Simulation summary

| compound | space group | functional | electrical resistivity at 300 K [micro-ohm cm] | experimental value |
|---|---|---|---|---|
| TaSi$_2$ | #63 | r2SCAN | 32.6 | TaSi2 (P6222): resistivity = 38 μΩ cm (bulk material, depends strongly on preparation) |
| YRh$_2$Sn | #139 | r2SCAN | 16.9 | - |